{"compound": "hydroxylated α-cristobalite SiO₂(101) (single silanols, 4.9 OH/nm²)", "system": "reaction O-H* + GeH4 → O-GeH3* + H2 (first ligand exchange), simulation box cross-sectional area: 1.63 nm2", "method": "r²SCAN+rVV10", "highest occupied orbital energy E_HOMO of the unreacted slab (vacuum level at zero) [eV]": -8.31, "E_LUMO of the slab vs. vacuum (before the step) [eV]": -1.60, "surface-normal dipole of the simulation cell at the TS minus that of the surface before reaction (positive outwards) [e Å]": 0.04}